Simulation summary

PBEsol gives AlIrNiZr (110) in F-43m, No. 216 (6.6 Å thick layer) a work function of 4.12 eV. r2SCAN gives Co3NbTi2 (001) in Imma, No. 74 (17.6 Å thick layer) a work function of 4.27 eV. r2SCAN+SOC predicts that In5Pd6Zn (010) in C2/m, No. 12 (6.8 Å thick layer) (remark: doubtful: the k-mesh, or the interpolation on it, may be too coarse) has a work function of 4.42 eV. PBEsol predicts that a (001) film of Ba4InO (about 9 Å thick (on the ordered crystal's own axes), with Sr for the outermost Ba) has a work function of 2.36 eV.